DFT results

Task: estimate the r2SCAN meta-GGA result for LiFeF6 (P312).
Answer: calculated band-gap energy 2.20 eV

Task: estimate the HSE06 hybrid DFT result for MgIn2SnO6 (R3) (+1% uniaxial strain along [1-100], other dimensions held).
Answer: calculated band-gap energy 3.38 eV

Task: estimate the HSE06 hybrid DFT result for MoWIrNi (Fmmm).
Answer: calculated band-gap energy 0.00 eV

Task: estimate the DFT-LDA result for AlB2N3 (Cm) (+1% biaxial strain in the (001) plane).
Answer: calculated band-gap energy 2.66 eV

Q: What does GW (G₀W₀@HSE06) give for Mg2TiO4 (P-3m1)?
A: The calculated band-gap energy is 7.25 eV.

Q: What does r2SCAN meta-GGA give for CuO (P42/mmc) (+1.2% uniaxial strain along [001])?
A: The calculated band-gap energy is 0.00 eV.

Q: What does HSE06 hybrid DFT give for cobalt distannide (I4/mcm) (+3% uniaxial strain along [110], other dimensions held)?
A: The calculated band-gap energy is 0.00 eV.

Task: estimate the PBEsol+D3 result for KRbS (P4_2/mmc).
Answer: calculated band-gap energy 2.17 eV